According to DD-RSH-CAM, Li2CdSiS2Se2 (Pm) has a median of the energy distribution of optical transitions of 7.976 eV.